{"formula": "22 nm of Si with 6×10²⁰ cm⁻³ As on 3×10¹⁸ cm⁻³ B, after 0.031 s at 1250 °C with 0.5 times the interstitials", "xc": "r2SCAN solubility by mass action in a pair-diffusion simulation", "active surface doping concentration [10¹⁹ cm⁻³]": 17.4}
{"formula": "60 nm of P-doped Ge (1×10²⁰ cm⁻³) on Ga-doped Ge (1×10¹⁶ cm⁻³) annealed at 750 °C for 15 s", "xc": "VASP (LDA)", "active surface doping concentration [10¹⁹ cm⁻³]": 5.64}
{"formula": "doped Si layer (d = 20 nm, N_P = 5×10²⁰ cm⁻³) on a substrate with N_B = 1×10¹⁸ cm⁻³ after t = 0.002 s at T = 1250 °C", "xc": "r2SCAN solubility by mass action in a pair-diffusion simulation", "active surface doping concentration [10¹⁹ cm⁻³]": 32.3}
{"formula": "60 nm of Ga-doped Ge (3×10²⁰ cm⁻³) on Sb-doped Ge (1×10¹⁶ cm⁻³) annealed at 700 °C for 0.5 s", "xc": "VASP (PBE)", "active surface doping concentration [10¹⁹ cm⁻³]": 27.2}